Computed values

| formula | symmetry | system | theory | remark | result |
|---|---|---|---|---|---|
| double perovskite TiNd2MgO6 | - | - | HISS | - | maximum spin magnetic moment on a single atom 2.885 Bohr magnetons |
| rhombohedral tantalum disulfide | R-3m | antimony dopant on a tantalum site, substituted fraction x = 1/8 | r2SCAN+D3(BJ) | - | N(E) within ~0.4 eV of E_F 0.407 states/eV per atom |
| MgCd5Se6 | R3 | As substituting for Se (site 2 of 4), 1 in 12 | PET-OMat-S (machine-learned potential) | - | substitution energy E_sub 1.79 eV |
| orthorhombic V3Ti(001) slab | Cmcm | slab thickness = 10.5 Å | HSEsol | doubtful: it includes the strain energy of another functional's geometry | surface energy 2.45 J m⁻² |
| Y2Sc3AlN6 | Pm | neutral Y-on-Sc antisite (site 1 of 3), 24-atom cell | HSE06 | - | theoretical maximum gap around the Fermi energy 1.096 eV; theoretical occupied-unoccupied gap 1.096 eV |
| trigonal Ti2NbBa3O9 | P-3m1 | - | r²SCAN | - | cell length a 5.705 Å; c-axis lattice parameter 6.990 Å |
| tetragonal Ir3TaLa2Si4 | P-4m2 | niobium dopant on a tantalum site, substituted fraction x = 1/4 | PBEsol | - | N(E) within ~0.4 eV of E_F 0.589 states/eV per atom |
| tetragonal Pt3Fe2Mo(110) slab | P4/mmm | slab thickness = 3.8 Å | HSE06 | doubtful | N(E) within ~0.2 eV of E_F 0.311 states/eV per atom |
| tetragonal Co2MoTi3(101) slab | P4/mmm | slab thickness = 11.4 Å | HISS | - | theoretical energy gap 0.00 eV |
| CrPtNi6 | Fmmm | - | PBEsol | - | magnetic moment 0.07 μB/atom |
| Ti3Nb2CN4 | I4mm | neutral N vacancy (site 2 of 4), 50-atom cell, from the pure elements | r2SCAN+D3(BJ) | - | formation enthalpy 3.20 eV |
| orthorhombic RhMoTi3 | Cmcm | - | HSE06 | - | N(E) within ~0.2 eV of E_F 0.763 states/eV per atom |
| tetragonal Ni2SrSi2(101) slab | I4/mmm | slab thickness = 11.2 Å | LDA | - | vacuum work function 4.35 eV |
| VRuO3 | P-1 | (010) surface, 8.5 Å film | HSE06 | doubtful: the run may have ended in a false, metastable or unconverged electronic or spin state | magnetic moment 0.30 μB/atom |
| Zr3Ti3Ge2P | P-62m | neutral B interstitial, 27-atom cell | r2SCAN+SOC | - | N(E) within ~0.4 eV of E_F 0.469 states/eV per atom |
| Zr5Fe4Co | P4/mmm | (110) surface, 8.9 Å film | PET-OMat-S (machine-learned potential) | - | surface energy 1.74 J m⁻² |